First-principles data

HSE06 on r2SCAN geometries predicts that a Zn atom (bonded to 4 O at 1.91 to 2.20 Å) in a-InGaZnO4 at a low density of 5.53 g/cm³ (no defects, quench #4) (remark: such values missed their lab check; a learned potential made the glass) has a C_Q(⁶⁷Zn) of -39.4 MHz.